Formula & Case & Functional & Remark & Minimum interatomic distance between O of the adsorbed molecule and Cu of the substrate surface [Å] & Minimum interatomic distance between H of the adsorbed molecule and Cl of the substrate surface [Å] & Bader charge of the adsorbate [e] \\
\hline
bare Cu(111) slab & H2O adsorbed on a full inhibitor layer of trichloro(propyl)silane (bound by Si(nPr)Cl3 → SiC3H7Cl2* + Cl*; 2.0 per nm²), 1.48 nm² cell & r²SCAN+rVV10 & includes a rearrangement of the surface & 2.10 & 2.14 & 0.02 \\